TiN (titanium nitride) (space group Fm-3m), (100) cleavage through a layer of substitutional Mo on Ti sites, 2.79 Mo/nm² (1 per 4 in-plane primitive cells), charge-neutral cell, cleaved between planes 2.12 Å apart, Ti and N in the outermost layer of both faces / PBEsol on rescaled r2SCAN geometries (remark: not checked against measurements) / change in unrelaxed cleavage energy per Mo atom with respect to the pristine crystal: 0.18 eV / critical stress σ_c for rigid cleavage, estimated at the r²SCAN peak-stress opening: 35.1 GPa / relative change in cohesive strength vs. the pure crystal (estimated at the r2SCAN peak-stress separation): 4.7 %